First-principles data

Task: estimate the RPBE on r2SCAN geometries result for Au at an interstitial site (Au_i) in TiB2 (space group P6/mmm, no. 191) (remark: not checked against measurements; may not be converged with the cell's size; it pushes an atom of B off its site).
Answer: E_sol(Au) vs. bulk Au 11.05 eV

Q: What does DFT-r2SCAN give for Ti-site Nb (Nb_Ti) in TiSi2 (space group Cmcm, no. 63) (Δμ_i ≤ 0 and vacancy E_f ≥ 0 as the only bounds on the rich limits, no limits from other compounds) (remark: not checked against measurements)?
A: The dissolution energy of Nb from bulk Nb (Ti-rich) is 0.14 eV and the dissolution energy of Nb from bulk Nb (Si-rich) is -1.27 eV.